Q: What does r2SCAN+rVV10 give for Hf₀.₅Zr₀.₅O₂:(Y,H) in the polar Pca2₁ phase, 3.12% cation-site Y and 1.56% anion-site H (no applied stress, Zr₁₆Hf₁₅YO₆₃H quasirandom supercell (one configuration), homogeneous reversal via polar-spacer layer interchange)?
A: The mean displacement of the anion sublattice relative to the cation sublattice is 0.565 angstrom and the effective charge of an anion over its travel is -1.94 e.

Task: estimate the r2SCAN+rVV10 result for Hf₀.₅Zr₀.₅O₂:(La,F) in the polar Pca2₁ phase, 3.12% cation-site La and 1.56% anion-site F (zero stress, one Zr₁₆Hf₁₅LaO₆₃F SQS supercell, coherent switching, oxygen moving across the cation planes, Pbcm pathway).
Answer: mean displacement of the anion sublattice relative to the cation sublattice 0.705 angstrom and effective charge of an anion over its travel -2.00 e

Q: What does r2SCAN+rVV10 give for polar orthorhombic (Pca21) HfO₂ with La on 6.25% of the cation sites and compensating vacancies on 1.56% of the O sites ((001) thin film, in-plane biaxial strain -1%, one Hf₃₀La₂O₆₃ quasirandom supercell, homogeneous ferroelectric switching along the polar/spacer layer-exchange path)?
A: The mean displacement of the anion sublattice relative to the cation sublattice is 0.554 angstrom and the effective charge of an anion over its travel is -1.98 e.

Q: What does r2SCAN+rVV10 give for Hf₀.₂₅Zr₀.₇₅O₂ (Pca2₁) doped with Si at 6.25% of the cation sublattice (fully relaxed, one Zr₂₃Hf₇Si₂O₆₄ SQS, uniform switching through the tetragonal P4_2/nmc structure) (remark: a more distorted form of the stress-free polar phase is lower)?
A: The mean displacement of the anion sublattice relative to the cation sublattice is 0.433 angstrom and the effective charge of an anion over its travel is -1.94 e.

Task: estimate the r2SCAN+rVV10 result for Hf₀.₅Zr₀.₅O₂ (Pca2₁) doped with Ce at 6.25% of the cation sublattice ((001) epitaxial film, biaxial strain of +3%, alloy modelled by one Hf₁₅Zr₁₅Ce₂O₆₄ SQS, spatially uniform switching via a tetragonal structure) (remark: the tetragonal structure is no minimum here, so the path may pass by others).
Answer: mean displacement of the anion sublattice relative to the cation sublattice 0.474 angstrom and effective charge of an anion over its travel -1.81 e

Q: What does r2SCAN+rVV10 give for polar orthorhombic (Pca21) Hf₀.₅Zr₀.₅O₂ with Be on 3.12% of the cation sites and compensating vacancies on 1.56% of the O sites ((111) thin film, in-plane biaxial strain 0%, one Zr₁₆Hf₁₅BeO₆₃ quasirandom supercell, homogeneous ferroelectric switching along the polar/spacer layer-exchange path)?
A: The mean displacement of the anion sublattice relative to the cation sublattice is 0.502 angstrom and the effective charge of an anion over its travel is -2.01 e.

Q: What does r2SCAN+rVV10 give for Hf₀.₂₅Zr₀.₇₅O₂ (Pca2₁) doped with Ti at 6.25% of the cation sublattice (fully relaxed, one Zr₂₃Hf₇Ti₂O₆₄ SQS, uniform switching through the tetragonal P4_2/nmc structure)?
A: The mean displacement of the anion sublattice relative to the cation sublattice is 0.564 angstrom and the effective charge of an anion over its travel is -1.97 e.